Simulation summary

| Compound | Space group | System | Functional | Average outward displacement of the defect's nearest neighbors [Å] | Maximum host-atom displacement Δr_max [Å] |
|---|---|---|---|---|---|
| Pt₃PdSi₂ | #38 | neutral Pd-on-Pt antisite defect (Pd_Pt) (site 1 of 4), 36-atom cell | DFT (PBEsol) | -0.013 | 0.041 |
| SnGeO4 | Cmmm | neutral Ge vacancy, 24-atom cell | DFT (PBEsol) | 0.136 | 0.231 |